Computed values

When B2 LuIr in Pm-3m is calculated with SevenNet-0 (machine-learned potential), the arithmetic mean of the Voigt and Reuss shear moduli is 31.24 GPa, the Young's modulus E in the Hill approximation is 87.66 GPa, the C11 is 176.6 GPa, the C12 is 138.3 GPa, the C44 is 43.34 GPa and the ν (Hill average) is 0.403. We ran optB88-vdW on ZnRh in Pm-3m (remark: without LO-TO splitting) and found that its ω_max(Γ) is 215 cm⁻¹. When CoMnTe₂ in P3̄m1 is calculated with PET-OMat-S (machine-learned potential), the cell volume per atom is 20.0 Å^3/atom. When CoMnP in Pnma ((100) biaxial strain, ε_∥ = -1.5%, ε_⊥ = 0) is calculated with PBEsol, the density of states within about 0.4 eV of the Fermi energy is 0.544 states/eV per atom, the spin polarization near the Fermi level is -9.88 %, the largest atomic spin magnetic moment is 2.392 Bohr magnetons, the ΔE vs. the undeformed cell is 9.109 meV atom⁻¹ and the average in-plane stress (tensile positive) is -9.213 GPa.